Computed values

formula	symmetry	theory	result
monoclinic ZrHfNi₂S₆	P2/m	r²SCAN+rVV10	volume per atom 18.7 Å3/atom
triclinic Ti₃Fe₉O₁₆	P1	r²SCAN+U	ΔEf -2.10 eV atom⁻¹
MnGaAlTe4	Pmn21	r²SCAN+rVV10	calculated density 4.99 g/cm^3; ΔE vs. competing phases 37 meV atom⁻¹; cohesion energy 3.35 eV atom⁻¹
triclinic Mn₃Si₆O₁₆	P1	r²SCAN+U+rVV10	magnetization M 0.00 μB per atom